Computed values

formula; space group; case; method; closest separation of the Cl atom pair [Å]
monoclinic Sr8H8Br7Cl; C2/m; middle impurity pair; r²SCAN; 5.727